First-principles data

Compound; Symmetry; Theory; Remark; Electronic density of states near the Fermi level (within about 0.4 eV) [states/eV per atom]
NbRb2Br4I2; No. 139; HSE06; doubtful: a missing or small moment may come from starting with too little spin, or none; 0.595